DFT results

Q: What does perturbation theory (r2SCAN) give for ordered Sn0.5Ge0.5Te [Cc, monoclinic]?
A: The high-frequency dielectric constant ε_∞ used in the AMSET calculation is 30.5.